## alpha-alumina, nearest-neighbor C_Al–Ge_Al pair, charge +1, spin 1/2, about C3 symmetry, nucleus: C with 3 O at 1.39 Å, part of the defect and with the most spin
r²SCAN on HSE06 geometries results
spin-up minus spin-down electron count in the atom's Voronoi cell: 0.685 electrons

## monoclinic gallium oxide, Mo_Ga, Ga site with O coordination number 6 and average bond distance 2.00 Å, supercell moment 2 μB for charge +1, 3 μB for charge 0
HSE06 + one-dimensional multiphonon theory results
remark: from an extrapolated curve; other routes probably dominate; such values missed their lab check badly, and real capture can be far faster
direct MPE electron capture cross section at 300 K (initial charge +1): 7e-15 cm²
direct MPE electron capture cross section at 150 K (initial charge +1): 1.5e-14 cm²
direct MPE electron capture cross section at 450 K (initial charge +1): 4.3e-15 cm²
direct multiphonon rate coefficient for electron capture at T = 300 K into the defect with initial charge q = +1: 1.6e-07 cm³/s
E_σ for electron capture near 300 K, initial charge state q = +1: -0.03 eV

## the third intermediate in the aqueous cleavage of the Si-N bond of SiF3-NHSiH3 (a cluster model of silicon nitride) by F⁻, 4 further explicit waters, etchant at 1 mol/L, associative path; at this point: adduct
ωB97M-V/SMD//B3LYP-D4 results
Wiberg bond order between the central Si and the leaving N: 0.41
IAO atomic charge at the Si centre: 1.96 e
leaving N atom charge (IAO): -0.94 e
Wiberg bond index of the newly formed Si–O bond: 0.57

## amorphous gallium-zinc oxide (1:5 Ga:Zn), O atom (bonded to 1 Ga and 2 Zn; 2.62 Å from the defect) at an O vacancy holding one H (charge +1; as H on metal; the missing O was bonded to 1 Ga and 3 Zn; nearest metals Zn at 1.9 Å, Ga at 2.0 Å, Zn at 2.0 Å, Zn at 2.4 Å and Zn at 3.1 Å)
HSE06 on r²SCAN geometries results
remark: such values missed their lab check; a learned potential made the glass
NQCC C_Q for ¹⁷O: 5.40 MHz

## Al(acac)Cl2 adsorbed on Al/Cu-terminated θ-CuAl2(101), acac: acetylacetonate
r²SCAN+rVV10//rev-vdW-DF2 results
remark: the same calculation in rev-vdW-DF2 missed its lab check on binding energies; some starts fell apart, so it may be short-lived
harmonic free energy of adsorption at 10 Pa and 200 °C: 0.28 eV
harmonic free energy of adsorption at 10 Pa and 300 °C: 0.60 eV
harmonic free energy of adsorption at 10 Pa and 400 °C: 0.91 eV

## bare Rh(111), ordered monolayer of the phosphonic acid C12H27O3P (R-PO(OH)2 → RPO3* + H2, R = dodecyl), 3.22 molecules per nm², 1 per cell
rev-vdW-DF2 results
remark: this kind of calculation missed its lab check; such changes were mostly too negative
overlayer-induced change in work function ΔW: -0.83 eV

## Cu(hfac)2 adsorbed on Al/Cu-terminated η2-CuAl(001) (axes b < c < a), hfac: hexafluoroacetylacetonate
r²SCAN+rVV10//rev-vdW-DF2 results
remark: the same calculation in rev-vdW-DF2 missed its lab check on binding energies
harmonic free energy of adsorption at 10 Pa and 200 °C: -3.93 eV
harmonic free energy of adsorption at 10 Pa and 300 °C: -3.62 eV
harmonic free energy of adsorption at 10 Pa and 400 °C: -3.30 eV

## α-aluminum fluoride (R-3c), S_F
DD-RSH-CAM results
remark: the host's gap may be too wide; this method missed its lab check
(+1/+3) charge transition level above the VBM: 6.14 eV
(+1/+3) charge transition level below the CBM: 9.39 eV

## bare Si(001)-2×1, band of the Ge-H stretch of GeH bonded to three Si (one mode per cell) at the reacting site after the step H2O(g) → OH* + H* (at neighbouring atoms of two dimers in one row (bare Ge and bare Ge)), 2.4 nm² surface cell
PBEsol results
remark: the product may have lower forms
harmonic wavenumber: 2035 cm-1

## zirconium silicate (ZrSiO4) (I4_1/amd), nearest-neighbor La_Zr–Y_Zr pair, charge 0, spin 1, about C1 symmetry, nucleus: O with 1 Si at 1.65 Å and 2 Zr at 2.12 to 2.89 Å, with the most spin
PBEsol on HSE06 geometries results
remark: the defect's images may have set the spin's place
Fermi contact hyperfine coupling a_iso of ¹⁷O: -14.8 MHz
anisotropic ¹⁷O hyperfine coupling constant b (A∥ = a + 2b): -34.2 MHz
C_Q(¹⁷O): -6.25 MHz
spin-up minus spin-down electron count in the atom's Voronoi cell: 0.431 electrons

## bare (0001)-oriented β-Si3N4 surface, C atom (in C4H9Si; bonded to 2 H and Si, and to Si of the surface; one of 3 alike) of reacted SiMe4 (split into C4H9Si (on Si) and 3 × H (on N)), coverage 0.67 × 10¹⁴ cm⁻²
r²SCAN ΔSCF on r²SCAN+rVV10 geometries results
remark: not checked against measurements; the surface is metastable, as it has a lower form; other products may be lower
core-level C 1s binding-energy shift (relative to C bonded to 3 H and Si in gaseous SiMe4): -0.32 eV
initial-state part of the C 1s shift (relative to C bonded to 3 H and Si in gaseous SiMe4): 1.39 eV
final-state (screening) part of the C 1s shift (relative to C bonded to 3 H and Si in gaseous SiMe4): -1.71 eV

## 4H-silicon carbide (P6_3mc), nearest-neighbor Sc_Si–O_i pair, 4H polytype, charge +1, spin 1, on the quasi-cubic site of Si, about C1 symmetry, nucleus: O with 1 C at 1.37 Å, 1 Si at 1.68 Å and 1 Sc at 2.03 Å, part of the defect, 1.37 Å from the atom with the most spin
HSE06 results
remark: the ground state is unsure
site-projected net spin of p character (PAW sphere): 0.056 electrons

## bare Nb(110), ordered monolayer of the thiol C8H18S (R-SH → RS* + ½ H2, R = octyl), 3.72 molecules per nm², 2 per cell
BEEF-vdW on rev-vdW-DF2 geometries results
remark: not checked against measurements
energy of reaction per attached molecule starting from the unfunctionalised substrate and the gas (negative if downhill): -2.98 eV
work function Φ of the uncoated substrate: 4.68 eV

## gas-phase dissociation La(NH2)(OEt)2⁻ → La(OEt)2 + NH2⁻
ωB97M-V//ωB97X-D3(BJ) results
remark: not checked against measurements
D(0 K): 3.55 eV

## oxidation of the Si–H bond in the silicon cluster model Si(SiH3)(OH)2–H by ClO⁻ in aqueous solution, with 3 extra water molecules treated explicitly, 1 mol L⁻¹ etchant, oxidation via a multistep mechanism
LC-ωPBE-D3(BJ)/SMD//B3LYP-D4 results
remark: this method missed its lab check; only the oxidant's O transfer was searched, and its Cl transfer may be much faster
Gibbs energy of activation at 25 °C taken as the largest increase from the reactants or any preceding minimum: 89.3 kJ mol⁻¹
log10 of the reaction rate per bond in 1/s from the Eyring equation at 25 °C with 1 M etchant: -2.8

## wurtzite zinc oxide (P6_3mc), nearest-neighbor Ga_Zn–V_O pair, spin magnetic moments of 0 and 1 μB in charge states +3 and +2, respectively, metastable in charge state +3
HSE06 results
remark: one charge is never the lowest (negative U); the pair isn't bound at some charges; from an extrapolated curve; such barriers missed their lab check, and real ones can be far lower
classical barrier to electron trapping by the defect in charge state +3, from configuration-coordinate curves: 0.02 eV
electron capture barrier from Marcus theory (initial charge state +3): 0.01 eV
Marcus-theory energy barrier to hole capture, initial charge +2: 0.00 eV

## surface step SiH3N(CH3)2* → N(CH3)2* + SiH3* on Si-terminated C54-TiSi2(111) with a preadsorbed I coverage of 5.9 nm⁻², supercell area of 1.36 nm²
r²SCAN+rVV10//rev-vdW-DF2 results
remark: the same calculation in rev-vdW-DF2 missed its lab check on clean surfaces' barriers; the layer has a lower arrangement that the search missed; the surface itself rearranges; any barrier to entering the layer is left out
transition-state energy referenced to the vapour-phase reactant: 0.13 eV

## Hf(NH)F2* → Hf(HF)NF* on Hf/N-terminated HfN(100)
harmonic transition-state theory on RPBE//rev-vdW-DF2 results
remark: probably too high; no saddle, and the path may rise further
base-10 logarithm of the forward reaction rate constant in s⁻¹ at 200 °C: -15.4
base-10 logarithm of the forward reaction rate constant in s⁻¹ at 300 °C: -10.3
base-10 logarithm of the forward reaction rate constant in s⁻¹ at 400 °C: -6.8

## HfZrO4 (Pc), Ag on Hf's site, polar orthorhombic phase, Hf and Zr in alternate (001) planes, charge 0, spin 1/2, about C1 symmetry, nucleus: O with 2 Zr at 2.09 to 2.10 Å, 1 O at 2.20 Å, 1 Ag at 2.53 Å and 1 Hf at 2.69 Å, with the most spin
r²SCAN on HSE06 geometries results
C_Q(¹⁷O): -8.88 MHz
spin-up minus spin-down electron count in the atom's Voronoi cell: 0.523 electrons

## Si vacancy with added 3 H near the interface of pseudomorphic Si0.75Ge0.25 on Si(001), 3.4 angstroms inside the Si0.75Ge0.25 from interface 1
HSE06 results
remark: one site in one model; not checked against measurements
passivation reaction energy E_r (products minus reactants) using H2 molecules as the reference, with the Fermi level halfway between the Si0.75Ge0.25 band edges: -1.84 eV

## B diffusion along the Σ3 (110) twist grain boundary in bcc Mo
RPBE results
remark: the same calculation in r2SCAN missed its lab check
activation energy for diffusion along [1-12] (including any defect formation energy): 1.58 eV
activation energy for diffusion along [1-1-1] (including any defect formation energy): 1.82 eV
minimum activation energy over directions, referenced to bulk diffusion: 0.38 eV
ΔQ + E_seg for the direction of lowest activation energy, with ΔQ = Q_gb − Q_bulk: -0.79 eV

## aluminum antimonide (AlSb) (F-43m), substitutional C on the Sb site at the Al-core 30° Shockley partial, Burgers vector 1/6⟨112⟩, line along ⟨110⟩, glide plane (111), core structure: glide set, with its core atoms paired along the line, one defect per 17.5 Å of line
HSE06 on r²SCAN geometries results
remark: the same calculation in r2SCAN missed its lab check in Si; includes the potential of a charged line, which depends on the cell
binding energy to the dislocation (positive = attractive) at a Fermi level 0.28 eV above the VBM: 1.13 eV
binding energy to the dislocation (positive = attractive) at a Fermi level 1.35 eV above the VBM: 0.32 eV

## product complex of the gas-phase protolysis Rh(EtCp)(chd) + HCl → Rh(chd)Cl + EtCpH, singlet; EtCpH: 1-ethylcyclopentadiene, chd: 1,3-cyclohexadiene
PBE0-D3(BJ)//ωB97X-D3(BJ) results
remark: not checked against measurements
enthalpy minus the summed enthalpies of the isolated reactants, all at 298 K: -17.8 kJ mol⁻¹

## amorphous indium-gallium oxide (2:1 In:Ga), H atom (neighbours In at 1.79 Å (which has 5 O), In at 1.84 Å (5 O); nearest O at 2.24 and 2.60 Å) at an O vacancy holding one H (charge -1; as H on metal; the missing O was bonded to 2 In and 1 Ga; nearest metals Ga at 1.6 Å, In at 1.9 Å, In at 2.4 Å, In at 3.1 Å and Ga at 3.1 Å)
LAK on r²SCAN geometries results
remark: such values missed their lab check, which had only other elements; a learned potential made the glass; metals trap two of the electrons, and in HSE06 such forms are almost never as stable as charge +1
²H QCC (C_Q): 0.068 MHz
electric field gradient asymmetry parameter: 0.34